First-principles data

HoHgCd (Immm) was studied in r²SCAN, where its mass per unit volume equals 11.26 g/cm^3, its decomposition energy (negative if stable) equals 59 meV/atom and its Fermi-level density of states equals 0.59 per eV per atom.

RbHg2F6 (P4/m) was studied in r²SCAN, where its mass per unit volume equals 5.75 g/cm^3, its cohesive energy E<sub>c</sub> equals 2.56 eV/atom and its Fermi-level density of states equals 0.336 per eV per atom.

NaFe(SO4)F (C2/c) was studied in r²SCAN, where its mass per unit volume equals 3.40 g/cm^3, its decomposition energy (negative if stable) equals 24 meV/atom and its cohesive energy E<sub>c</sub> equals 4.50 eV/atom.

Within r²SCAN, CrCoCsSe<sub>2</sub> (I-4m2) is found to have a mass per unit volume of 5.35 g/cm^3, a decomposition energy (negative if stable) of 127 meV/atom, a cohesive energy E<sub>c</sub> of 3.53 eV/atom and a Fermi-level density of states of 0.40 per eV per atom.